{"compound": "CdMg2Te5Zn2", "space_group": "I-4m2, no. 119", "system": "point defect Cu_Mg", "method": "r²SCAN+rVV10, against HSE06's band edges", "acceptor level above the VBM [eV]": 0.79, "deepest defect level measured from the nearest band edge [eV]": 0.79}
{"compound": "ordered Sn0.5Ge0.25Si0.25", "space_group": "I-42d, no. 122", "system": "point defect F_i", "method": "a hydrogen-like model (on r²SCAN's band mass)", "remark": "a hydrogen-like estimate", "acceptor level above the VBM [eV]": 0.02, "deepest defect level measured from the nearest band edge [eV]": 0.02}